Calculated properties

amorphous Al2O3 with 7.2 OH per nm², tricarbonyl(cycloheptatriene)molybdenum adsorbed on a full inhibitor layer of bis(dimethylamino)dimethylsilane (bound by SiMe2(NMe2)2 + H* → SiC4H12N* + C2H7N; 1.8 per nm²), 1.11 nm² cell
functional: transition-state theory on HSE06-D3(BJ)//r2SCAN+rVV10
remark: not checked against measurements; one patch of a glass that a learned potential made; the slab has a lower form; with estimated vibrations
Arrhenius activation energy for molecular desorption (250 °C): 0.60 eV
log10 of the molecular desorption rate constant in s⁻¹ at 150 °C: 10.7
log10 of the molecular desorption rate constant in s⁻¹ at 250 °C: 12.1
log10 of the molecular desorption rate constant in s⁻¹ at 350 °C: 13.1

fluorinated monoclinic HfO₂(1̄11) surface at a F coverage of 18.3 nm⁻², ligand transfer F* + Si(CH3)4 → CH3* + SiF(CH3)3, which hands CH3 to a top Hf atom (originally bonded to 5 F and 3 O), surface area of 1.31 nm² per cell
functional: rev-vdW-DF2//r2SCAN+rVV10
remark: r2SCAN+rVV10 missed its lab check on barriers; a higher saddle may lie on the way; other bonds change too; the product has a lower form; the starting site has a lower form; the surface is metastable, as it has a lower form
maximum energy climb along the path through desorption, from any state to a later one: 1.78 eV

amorphous In-Ga-Zn oxide (In:Ga:Zn = 1:1:4), O atom (bonded to 1 In, 1 Ga and 1 Zn; 3.26 Å from the defect) at interstitial H (charge -1; as a hydroxyl; nearest metals Zn at 2.3 Å, In at 2.6 Å, Ga at 2.7 Å, In at 2.8 Å and Ga at 2.8 Å)
functional: LAK on r2SCAN geometries
remark: such values missed their lab check; a learned potential made the glass; it may ionize in a larger cell; metals trap two of the electrons, and in HSE06 such forms are almost never as stable as charge +1
C_Q(¹⁷O): 4.04 MHz

oxygen-deficient Ca-doped rutile TiO₂ (1 Ti-site Ca and 1 O vacancy in 8 f.u.), most stable configuration found, cell and ions fully relaxed, Cm symmetry
functional: DD-PBE0 on r2SCAN+rVV10 geometries
remark: not checked against measurements
calculated band gap: 4.01 eV

the gas-phase dissociative ionization e⁻ + B(OiPr)2 → B(OiPr)⁺ + OiPr + 2 e⁻
functional: B2GP-PLYP-D3(BJ)//ωB97X-D3(BJ)
remark: not checked against measurements
thermodynamic threshold energy at 0 K: 12.17 eV

amorphous oxide with a metal composition of In:Ga:Zn = 4:2:3, metal with a share of the trapped electrons at an O vacancy (charge 0)
functional: HSE06 ΔSCF on r2SCAN geometries
remark: not checked against measurements; a learned potential made the glass; some sites may ionize in a larger cell; some sites include a lasting rearrangement of the glass
average In 3d binding energy shift for 21 sites occupied by In, with respect to the In average in the defect-free film: -0.38 eV
In 3d XPS binding-energy shift from the element's average in the defect-free film (lowest of 21 sites occupied by In): -1.06 eV
highest indium 3d binding-energy shift among the 21 sites occupied by indium, with that element's mean in the defect-free film taken as zero: 0.08 eV
1σ scatter in ΔEB(In 3d) over 21 sites where the atom is In: 0.29 eV
mean shift in In 3d core-electron binding energy (ΔCEBE) across the 3 sites whose first coordination shell is 3 O, measured from the In average in the defect-free film: -0.19 eV
mean shift in In 3d core-electron binding energy (ΔCEBE) across the 11 sites whose first coordination shell is 4 O, measured from the In average in the defect-free film: -0.39 eV

gas-phase dissociative ionization e⁻ + ZnMe(iPr) → Zn(iPr)⁺ + CH3 + 2 e⁻
functional: CCSD(T)//ωB97X-D3(BJ)
remark: not checked against measurements
thermodynamic threshold energy at 0 K: 9.84 eV

Si impurity at the hcp Ru (101̄1)[12̄10] symmetric tilt GB, segregant areal density 1.52 nm^-2
functional: PBEsol
remark: the same calculation in r2SCAN missed its lab check
minimum segregation energy over all sites, relative to the most stable bulk Ru site (negative if bound): -0.84 eV

aqueous-phase scission of the gallium–phosphorus bond in Ga(OH)₂(H₂O)-PH₂ (a molecular model for GaP) by the OH⁻ ion, explicit solvation by 4 extra waters, 1 molar etchant, hydrolytic mechanism
functional: r2SCAN-D4/SMD//B3LYP-D4
remark: this method missed its lab check; the vibrations don't confirm a saddle; the metal has fewer neighbors than in many solids, so may react far more easily than its film; the metal may hold too few waters; ωB97M-V's barriers on metals are below measured ones
ΔG‡(25 °C, largest rise from reactants or any earlier minimum): 90.9 kJ/mol
log10 of the pseudo-first-order Eyring rate constant per bond in s⁻¹ at 25 °C and 1 mol/L etchant: -3.1

Si(111):H, one H on each top Si atom, after substituting Cl for 0.9 H per nm², reaction H(surface) + 1/2 Cl2(g) → Cl(surface) + 1/2 H2(g), surface area of 1.15 nm² per cell
functional: HSE06//r2SCAN+rVV10
remark: r2SCAN+rVV10 missed its lab check on metals
mean energy change of the reaction on going from zero to this coverage: -1.65 eV

amorphous SiO2 with 4.1 F per nm², reaction aniline → NHPh* + H* (by N-H scission, opening one of the surface's Si-O bonds), 1.45 nm² cell
functional: r2SCAN+rVV10
remark: this method missed its lab check on barriers; one patch of a glass that a learned potential made; the slab has a lower form
activation barrier from the adsorbed state: 1.41 eV
ETS relative to the separated reactants: 0.71 eV

OH-terminated m-ZrO₂(1̄11) (4.5 bridging OH nm⁻²), Hf atom (in C6H18HfN3; bonded to 3 N, and to 2 O of the surface) of the adsorbed product of the step O-H* + Hf(NMe2)4 → O-Hf(NMe2)3* + HNMe2, adsorbate coverage of 0.75 per nm²
functional: HSE06 ΔSCF on r2SCAN+rVV10 geometries
remark: its lab check passed, but had no case like this; its calibration, in a metal, may not carry over; the product may have lower forms; less sure for a transition metal in a compound
hafnium 4f7/2 ionisation energy referred to the adsorbate-free surface's vacuum level after calibration against a single measured line: 20.08 eV

the aqueous cleavage of the Si-Si bond of Si(SiH3)(OH)F-SiH3 (a cluster model of silicon) by OH⁻, 3 further explicit waters, etchant at 1 mol/L, associative path
functional: ωB97M-V/SMD//B3LYP-D4
remark: this method missed its lab check
G_rel of the product complex (25 °C, reference: infinitely separated reactants): -139.7 kJ/mol

bulk LaF₃ crystal [P-3c1], etch reaction LaF3(s) + CH3CN(g) → LaF3(CH3CN)(g)
functional: rev-vdW-DF2//r2SCAN+rVV10
remark: only r2SCAN+rVV10 has a lab check's verdict
overall reaction energy per atom removed: 3.07 eV

a-InZnO (In:Zn = 5:1), O atom (bonded to 3 In and 1 Zn at 2.08 to 2.20 Å), defect-free quenched configuration #2
functional: r2SCAN with semicore states
remark: such values missed their lab check; a learned potential made the glass
C_Q(¹⁷O): 5.14 MHz

a-InGaO (In:Ga = 1:1), O atom (bonded to 2 In and 1 Ga; 2.63 Å from the defect) at an O vacancy holding one H (charge -1; as H on metal; the missing O was bonded to 3 In and 1 Ga; nearest metals Ga at 1.7 Å, In at 1.8 Å, In at 2.5 Å, Ga at 3.6 Å and Ga at 3.7 Å)
functional: r²SCAN
remark: not checked against measurements; a learned potential made the glass; metals trap two of the electrons, and in HSE06 such forms are almost never as stable as charge +1; without the cell's charged background, about 0.2 eV higher per unit of positive charge; with the core hole its sign may differ
initial-state O 1s core-level shift (CLS) from the mean O binding energy in the defect-free film: 0.09 eV
initial-state contribution to the O 1s binding energy shift, referenced to the same atom with no defect present: 0.31 eV

tetragonal (P42/nmc) ZrO₂ doped with 12.5 at.% Sn (cation basis), fully relaxed, single Zr₂₈Sn₄O₆₄ SQS
functional: r2SCAN+rVV10
remark: this method missed its lab check; functionals disagree widely
average clamped static dielectric constant: 61.5
lowest principal clamped static permittivity ε^S: 18.1
intermediate principal value of the clamped static dielectric tensor: 63.7
largest principal static dielectric constant at fixed strain: 102.8

solid Ta(NEt2)5, molecular crystal, space group P1, 3 formula units per primitive cell, hypothetical packing copied from the Nb analogue
functional: rev-vdW-DF2
⟨Ta–N⟩: 2.044 Å
shortest intermolecular hydrogen–hydrogen contact distance: 2.08 Å
nearest C–H distance between neighboring molecules: 2.72 Å
shortest intermolecular carbon–carbon contact distance: 3.55 Å

bare CoSi₂(111) slab whose topmost trilayer is Si–Co–Si, S atom (bonded to C, and to Si of the surface) of intact adsorbed COS, adsorbate coverage of 0.91 per nm²
functional: r2SCAN+rVV10
remark: at best metastable, as a reacted form is lower
sulfur–carbon bond length: 1.73 Å
S(adsorbate)-Si(surface) bond distance: 2.24 Å
vertical position with respect to the top non-H surface atom prior to adsorption: 2.1 Å

4H-SiC [P63mc], Al on Si's site, 4H polytype, charge 0, spin 1/2, on the hexagonal site of Si, about C1 symmetry, nucleus: C with 3 Si at 1.85 to 1.86 Å and 1 Al at 2.01 Å, with the most spin
functional: HSE06
remark: the cell is far too small for this state; sensitive to the k-mesh
atomic spin population (Voronoi partitioning): 0.116 electrons
PAW-sphere s spin population of the atom: 0.003 electrons
PAW-sphere p spin population of the atom: 0.068 electrons

Si₀.₂₅Ge₀.₇₅(001)-2×1:H (termination intact outside the reaction site), band of the antisymmetric deformation of GeH3 bonded to Si (4 modes per cell) at the reacting site after the step Ge2H6(g) → GeH3* + GeH3* (at the two atoms of one dimer (bare Si and bare Si)), in-plane cell area of 2.5 nm²
functional: PBEsol
remark: not checked against measurements; the product may have lower forms
IIR per cell (E ⊥ surface): 2.3 km/mol

Mo substituting for one Si atom at a depth of 1.5 Å in Si-terminated IrSi(011), b < a < c setting
functional: RPBE on rescaled rev-vdW-DF2 geometries
remark: the same calculation in rev-vdW-DF2 missed its lab check on pure metals; a whole plane shifted sideways, so it may depend on the slab's size
formation energy of substitutional Mo on the Si site (referenced to the elemental solids): 2.03 eV

amorphous oxide with a metal composition of In:Ga:Zn = 1:2:1, Ga atom (neighbours O at 1.82, 1.87, 1.89 and 1.89 Å; nearest metal Zn at 2.79 Å; 3.69 Å from the defect) at interstitial H (charge 0; as H on metal; nearest metals Zn at 1.6 Å, Ga at 2.6 Å, Zn at 3.2 Å, Ga at 3.4 Å and In at 3.4 Å)
functional: HSE06 on r2SCAN geometries
remark: a learned potential made the glass; the structure isn't a minimum in HSE06; this form is never the stable one in HSE06
integrated s spin density within the atom's PAW sphere: -0.002 electrons
atomic p spin population (PAW sphere): 0.000 electrons
d-orbital spin population in the atom's PAW sphere: 0.002 electrons

layered hexagonal (held flat) GaN with Lu on 8.33% of the cation sites, clamped to the wurtzite phase's (0001) plane at +2% biaxial strain, one quasi-random Ga44Lu4N48 cell
functional: PBEsol
remark: not checked against measurements
energy referenced to the wurtzite film: 396.9 meV per formula unit

CH2NH adsorbed on Si-terminated TiSi(210) (axes b < c < a)
functional: rev-vdW-DF2
N-H bond length of the adsorbed species: 1.02 Å

lone Ru atom on a substrate-free h-BN monolayer having a single vacancy at an N site, as adsorbed, bottom-side approach
functional: r2SCAN+rVV10
remark: this method missed its lab check
out-of-plane position relative to the sheet centre plane: -1.53 Å

zinc-blende CdS [F4̄3m, no. 216], substitutional As on the Cd site
functional: r²SCAN
shortest As–S bond length, q = +3: 2.21 Å
As off-site displacement, q = +3: 0.00 Å

the reaction BCl* → B* + Cl* on Rh(111)
functional: r2SCAN+rVV10//rev-vdW-DF2
remark: not checked against measurements; the slab's lower magnetic state isn't used
reaction energy for separately adsorbed reactants and products: 0.03 eV

gas-phase reaction ReCp(CO)2(N2) → ReCp(CO)2 + N2
functional: PBE0-D3(BJ)
remark: not checked against measurements
bond-breaking enthalpy at 298 K: 162.5 kJ/mol
reaction entropy change at 298 K, 1 bar: 148 J/(mol K)

wurtzite AlN alloyed with Gd at 8.33% of the cation sites, (0001) film, εxx = εyy = 0%, single SQS cell (Al₄₄Gd₄N₄₈), lowest unconstrained switching pathway found, 48 f.u. switched
functional: r²SCAN
remark: not checked against measurements
switching barrier Eb: 68.4 meV per formula unit

conversion of an adsorbed C6 ring into an adsorbed C6 chain on the Si termination of TaSi₂(101̄2), chain-C6: a chain of bare carbon atoms, ring-C6: a ring of bare carbon atoms
functional: rev-vdW-DF2
remark: not checked against measurements; the surface itself rearranges
reaction energy for separately adsorbed reactants and products: -1.02 eV

SiCl₂I* → SiClI* + Cl* on C49 TiSi₂(021) (Si-terminated, a < c < b setting)
functional: harmonic transition-state theory on optB88-vdW//rev-vdW-DF2
remark: the same calculation in rev-vdW-DF2 missed its lab check on barriers; the barrier may be far too high, as the path may not begin at the reactant's lowest pose
base-10 logarithm of the per-site reverse rate constant in s⁻¹ at 300 °C and unit coverages: 3.0